* SrBe₂N₂ in I4/mcm, no. 140, O atom occupying a N lattice site, under the most favorable growth conditions for the defect: r2SCAN with HSE06 band edges (remark: further charges may be stable) defect formation energy at the valence band maximum (q = 0) 1.08 eV
* ordered Bi₂Se₁.₅S₁.₅ in Pmc2₁, no. 26, Mn atom occupying a Bi lattice site, 2b site (0.5, 0.42, 0.97), under growth conditions most favorable to the defect: r2SCAN+rVV10 with HSE06 band edges defect formation energy at the valence band maximum (q = +3) -0.42 eV
* β-hafnium molybdate, Mo antisite on the Hf site, under the most favorable growth conditions for the defect: r2SCAN with HSE06 band edges (remark: further charges may be stable) defect formation energy at the valence band maximum (q = +2) -3.60 eV, defect formation energy at the valence band maximum (q = +1) -1.17 eV, defect formation energy at the valence band maximum (q = 0) 1.87 eV
* Li₂PdO₂ in Immm, no. 71, Tm atom occupying a Pd lattice site, under the most favorable growth conditions for the defect: r2SCAN with HSE06 band edges (remark: further charges may be stable) defect formation energy at the valence band maximum (q = +1) 0.47 eV
* BaGaF5 in P212121, Mg on Ga's site, in the growth that favours it most: r2SCAN with HSE06 band edges (remark: further charges may be stable) defect formation energy at the valence band maximum (q = 0) 0.43 eV
* MgGa₄O₇ in C2/c, no. 15, Mn atom occupying a Mg lattice site, under the most favorable growth conditions for the defect: r2SCAN with HSE06 band edges defect formation energy at the valence band maximum (q = 0) 0.01 eV
* La3YO6 in Ia-3, Y on La's site, in the growth that favours it most: r2SCAN with HSE06 band edges defect formation energy at the valence band maximum (q = +2) -0.75 eV
* beta-trisilicon tetranitride, Gd atom occupying a Si lattice site, under the most favorable growth conditions for the defect: r2SCAN with HSE06 band edges defect formation energy at the valence band maximum (q = 0) 5.38 eV, defect formation energy at the valence band maximum (q = -1) 6.65 eV
* BaPdTeO₆ in P312, no. 149, La atom occupying a Ba lattice site, chemical potentials set by the host's decomposition products: r2SCAN with HSE06 band edges (remark: further charges may be stable) defect formation energy at the valence band maximum (q = +1) -1.47 eV, defect formation energy at the valence band maximum (q = 0) 0.80 eV
* dibismuth trimolybdenum dodecaoxide in P2₁/c, no. 14, Mo antisite on the Bi site, Wyckoff site 4e at 0.09, 0.13, 0.42, growth conditions giving the lowest defect formation energy: r2SCAN with HSE06 band edges defect formation energy at the valence band maximum (q = +1) 0.42 eV, defect formation energy at the valence band maximum (q = -3) 12.62 eV
* Bi₂GeO₅ in Cmc2₁, no. 36, interstitial Ge, under the most favorable growth conditions for the defect: r2SCAN with HSE06 band edges defect formation energy at the valence band maximum (q = +2) -0.64 eV
* orthorhombic perovskite barium metatitanate, N atom occupying an O lattice site, Wyckoff site 4e at 0.5, 0.24, 0.27, growth conditions giving the lowest defect formation energy: r2SCAN with HSE06 band edges (remark: By its imaginary polar vibration the perfect crystal would distort at 0 K, and these numbers are for the undistorted form) defect formation energy at the valence band maximum (q = +3) -2.63 eV, defect formation energy at the valence band maximum (q = +2) -1.11 eV
* Mg₅CdS₆ in C2/m, no. 12, Gd atom occupying a Cd lattice site, under the most favorable growth conditions for the defect: r2SCAN with HSE06 band edges (remark: further charges may be stable) defect formation energy at the valence band maximum (q = +1) -1.92 eV, defect formation energy at the valence band maximum (q = 0) 1.13 eV
* barium trimolybdate in P2₁/c, no. 14, interstitial Ba, under the most favorable growth conditions for the defect: r2SCAN with HSE06 band edges (remark: further charges may be stable) defect formation energy at the valence band maximum (q = +2) -1.80 eV, defect formation energy at the valence band maximum (q = +1) 0.95 eV
* Ba3SiO5 in I4/mcm, V on Si's site, in the growth that favours it most: r2SCAN with HSE06 band edges defect formation energy at the valence band maximum (q = +2) -2.43 eV, defect formation energy at the valence band maximum (q = +1) -2.82 eV, defect formation energy at the valence band maximum (q = 0) 0.13 eV, defect formation energy at the valence band maximum (q = -1) 3.86 eV, defect formation energy at the valence band maximum (q = -2) 8.44 eV, defect formation energy at the valence band maximum (q = -3) 13.54 eV
* low-temperature monoclinic barium bismuth oxide in P2₁/c, no. 14, interstitial H, under the most favorable growth conditions for the defect: r2SCAN with HSE06 band edges (remark: further charges may be stable) defect formation energy at the valence band maximum (q = +1) 0.30 eV
* ZnInAlO₄ in Cmcm, no. 63, Mn atom occupying a Zn lattice site, under the most favorable growth conditions for the defect: r2SCAN with HSE06 band edges (remark: further charges may be stable) defect formation energy at the valence band maximum (q = 0) 0.10 eV
* BaPr₂Sc₂O₇ in P4₂/mnm, no. 136, La atom occupying a Ba lattice site, under the most favorable growth conditions for the defect: r2SCAN with HSE06 band edges (remark: further charges may be stable) defect formation energy at the valence band maximum (q = +1) -3.67 eV
* Hf₃O₃N₂ in Cm, no. 8, N antisite on the O site, Wyckoff position 2a at (0.17, 0, 0.87), chemical potentials most favourable to the defect: r2SCAN with HSE06 band edges (remark: further charges may be stable) defect formation energy at the valence band maximum (q = 0) 1.84 eV, defect formation energy at the valence band maximum (q = -1) 2.33 eV
* MoO3 in Pna21, V on Mo's site, in the growth that favours it most: r2SCAN with HSE06 band edges defect formation energy at the valence band maximum (q = +3) -2.66 eV, defect formation energy at the valence band maximum (q = +2) -1.30 eV, defect formation energy at the valence band maximum (q = -1) 2.98 eV
* o-hafnium(IV) oxide in Pca2₁, no. 29, interstitial K, under the most favorable growth conditions for the defect: r2SCAN with HSE06 band edges (remark: further charges may be stable) defect formation energy at the valence band maximum (q = +1) 3.04 eV, defect formation energy at the valence band maximum (q = 0) 7.61 eV
* CsAgO in I4/mmm, no. 139, Ba atom occupying a Cs lattice site, under the most favorable growth conditions for the defect: r2SCAN+rVV10 with HSE06 band edges (remark: further charges may be stable) defect formation energy at the valence band maximum (q = +1) -0.68 eV
* yavapaiite-type BaSn(PO₄)₂, Sb atom occupying a Sn lattice site, under the most favorable growth conditions for the defect: r2SCAN with HSE06 band edges defect formation energy at the valence band maximum (q = 0) 0.99 eV
* ordered Ba₀.₅Sr₀.₅CuSeF in P4mm, no. 99, vanadium atom occupying a Cu lattice site, under the most favorable growth conditions for the defect: r2SCAN with HSE06 band edges defect formation energy at the valence band maximum (q = +4) 1.78 eV, defect formation energy at the valence band maximum (q = +2) 1.03 eV
* ordoñezite (zinc antimonate), Pr atom occupying a Zn lattice site, under the most favorable growth conditions for the defect: r2SCAN with HSE06 band edges (remark: further charges may be stable) defect formation energy at the valence band maximum (q = +1) -0.14 eV
* orthorhombic lead(II) zirconate, interstitial O, under the most favorable growth conditions for the defect: r2SCAN with HSE06 band edges (remark: From another starting structure this defect rearranged the whole cell, so a lower form exists, its energies are upper limits, and its levels may be wrong) defect formation energy at the valence band maximum (q = +2) 0.39 eV
* TiO2(B) in C2/m, Nb on Ti's site, site 4i at 0.1 0 0.21, in the growth that favours it most: r2SCAN with HSE06 band edges (remark: further charges may be stable) defect formation energy at the valence band maximum (q = +1) -3.57 eV
* Li₅TaO₅ in C2/m, no. 12, W atom occupying a Ta lattice site, under the most favorable growth conditions for the defect: r2SCAN with HSE06 band edges defect formation energy at the valence band maximum (q = +1) -3.10 eV, defect formation energy at the valence band maximum (q = 0) 0.75 eV, defect formation energy at the valence band maximum (q = -1) 5.36 eV
* Bi₂O₂(SeO₄) in Ccce, no. 68, Bi vacancy, chemical potentials set by the host's decomposition products: r2SCAN with HSE06 band edges (remark: further charges may be stable) defect formation energy at the valence band maximum (q = +2) 1.74 eV
* AgGaS2 in Pna21, interstitial Ga, in the growth that favours it most: r2SCAN with HSE06 band edges defect formation energy at the valence band maximum (q = +3) -0.86 eV, defect formation energy at the valence band maximum (q = +2) 0.21 eV
* thortveitite-type YPS, Ni atom occupying an Y lattice site, under the most favorable growth conditions for the defect: r2SCAN with HSE06 band edges defect formation energy at the valence band maximum (q = +1) 1.42 eV
* Sr₅Ga₆O₁₄ in P2₁/c, no. 14, N atom occupying an O lattice site, Wyckoff site 4e at 0.34, 0.24, 0.64, growth conditions giving the lowest defect formation energy: r2SCAN with HSE06 band edges defect formation energy at the valence band maximum (q = +2) -0.29 eV